Calculated properties

optB86b-vdW gives TiNaNBr (R3m, #160) ((0001) plane strained biaxially by +1.5%) (remark: doubtful: the smearing may have much effect on the result) a magnetic moment of 0.3 μB/atom.
PBE+U predicts that V₄Co₇CuO₁₆ (Pmm2, #25) has a magnetic moment of 0.1 μB/atom.
WC gives a two-dimensional crystal of TiF₃ (in-plane ε_xx = ε_yy = -2%) a magnetic moment of 0.2 μB/atom.
vdW-DF2 gives Ba2LaCo3O7 (Pmmm) a magnetic moment of 0.6 μB/atom.